[LAK on r2SCAN geometries] amorphous InGaZnO₄ generated with a cooling rate of 270 K/ps, O atom (bonded to 1 In and 2 Ga; 2.45 Å from the defect) at an O vacancy holding two H (charge 0; as two H on metals; the missing O was bonded to 2 In and 2 Ga; nearest metals Ga at 1.8 Å, In at 2.1 Å, Ga at 2.4 Å, In at 2.5 Å and In at 3.6 Å) (remark: such values missed their lab check; a learned potential made the glass): electric quadrupole coupling constant C_Q of the O-17 nucleus = 4.11 MHz
[LAK on r2SCAN geometries] amorphous multicomponent oxide with In, Ga and Zn cations in a mole ratio of 1:3:2, O atom (bonded to 1 In, 1 Ga and 1 Zn; 3.62 Å from the defect) at an O vacancy holding one H (charge -1; as H on metal; the missing O was bonded to 3 Ga and 1 Zn; nearest metals Ga at 2.0 Å, Ga at 2.2 Å, Ga at 2.4 Å, Zn at 2.4 Å and Ga at 3.0 Å) (remark: such values missed their lab check; a learned potential made the glass; it may ionize in a larger cell; metals trap two of the electrons, and in HSE06 such forms are almost never as stable as charge +1; includes a lasting rearrangement of the glass): electric quadrupole coupling constant C_Q of the O-17 nucleus = 4.65 MHz
[HSE06 on r2SCAN geometries] amorphous multicomponent oxide with In, Ga and Zn cations in a mole ratio of 1:1:2, O atom (bonded to 3 In and 1 Zn; 2.23 Å from the defect) at an O vacancy holding two H (charge 0; as two H on metals; the missing O was bonded to 3 In and 1 Zn; nearest metals In at 2.1 Å, Zn at 2.3 Å, In at 2.5 Å, In at 2.6 Å and Zn at 3.4 Å) (remark: such values missed their lab check; a learned potential made the glass; includes a lasting rearrangement of the glass): electric quadrupole coupling constant C_Q of the O-17 nucleus = 2.46 MHz
[HSE06 on r2SCAN geometries] a-InGaO (In:Ga = 1:1), O atom (bonded to 1 In and 2 Ga at 1.87 to 2.06 Å), defect-free, quenched sample 3 (remark: such values missed their lab check; a learned potential made the glass): electric quadrupole coupling constant C_Q of the O-17 nucleus = 4.10 MHz
[HSE06 on r2SCAN geometries] amorphous multicomponent oxide with In, Ga and Zn cations in a mole ratio of 5:1:6, O atom (bonded to 1 In, 1 Ga and 2 Zn; 2.95 Å from the defect) at interstitial H (charge +1; as a hydroxyl; nearest metals Zn at 2.5 Å, Zn at 2.6 Å, In at 2.7 Å, In at 3.0 Å and Zn at 3.3 Å) (remark: such values missed their lab check; a learned potential made the glass): electric quadrupole coupling constant C_Q of the O-17 nucleus = -1.44 MHz
[r2SCAN] amorphous multicomponent oxide with In, Ga and Zn cations in a mole ratio of 1:3:6, O atom (bonded to 2 Ga; 3.88 Å from the defect) at an O vacancy (charge 0; the missing O was bonded to 2 Ga and 1 Zn; nearest metals Ga at 1.3 Å, Ga at 1.7 Å, Zn at 2.3 Å, Ga at 3.1 Å and Zn at 3.1 Å) (remark: such values missed their lab check; a learned potential made the glass; the sign means little, as η is near 1): electric quadrupole coupling constant C_Q of the O-17 nucleus = 5.23 MHz, quadrupolar asymmetry parameter η_Q = 0.99